{"formula": "Ba2AlNbO6", "sg": "Fm-3m", "xc": "LDA", "remark": "doubtful", "electron effective mass m* [m_0]": 1.02}